When ThGeS in I4/mmm is calculated with r2SCAN+rVV10, the mass per unit volume is 8.37 g/cm³, the signed distance to the hull of all other phases (positive above) is -103 meV/atom, the E_coh per atom is 6.11 eV atom⁻¹ and the density of states at the Fermi energy is 0.22 per eV per atom. Measurements on ThGeS (tetragonal, P4/nmm) find a density of 8.4 g/cm³ (powder, X-ray density). When CeBi3Se6 in P21/m is calculated with r2SCAN+rVV10, the mass per unit volume is 7.10 g/cm³, the signed distance to the hull of all other phases (positive above) is 5 meV/atom and the E_coh per atom is 3.70 eV atom⁻¹. When YRu₂SiC in Cmcm is calculated with r2SCAN+rVV10, the mass per unit volume is 7.41 g/cm³, the signed distance to the hull of all other phases (positive above) is -73 meV/atom, the E_coh per atom is 6.75 eV atom⁻¹ and the density of states at the Fermi energy is 0.44 per eV per atom. We ran r²SCAN on Sc2Sb in P4/nmm and found that its mass per unit volume is 5.04 g/cm³, its signed distance to the hull of all other phases (positive above) is -31 meV/atom, its E_coh per atom is 4.43 eV atom⁻¹ and its density of states at the Fermi energy is 0.62 per eV per atom. When Zr3SiN in Cmcm is calculated with r²SCAN, the mass per unit volume is 6.31 g/cm³, the signed distance to the hull of all other phases (positive above) is -25 meV/atom, the E_coh per atom is 6.61 eV atom⁻¹ and the density of states at the Fermi energy is 0.43 per eV per atom. We ran r²SCAN on Cd₂ZnSe₃ in Cc and found that its mass per unit volume is 5.48 g/cm³, its signed distance to the hull of all other phases (positive above) is 6 meV/atom and its E_coh per atom is 2.65 eV atom⁻¹. We ran r²SCAN on Sm3AuO6 in P-1 and found that its mass per unit volume is 8.55 g/cm³ and its signed distance to the hull of all other phases (positive above) is -11 meV/atom. We ran r2SCAN+rVV10 on MgS in F4̄3m and found that its mass per unit volume is 2.08 g/cm³ and its E_coh per atom is 4.09 eV atom⁻¹. Experiment gives MgS (Fm-3m) a cohesive energy of 185 kcal/mol, or 4.01 eV per atom (six-coordinate structure). Experiment gives MgS (cubic, Fm-3m) a density of 2.68 g/cm³ (theoretical density).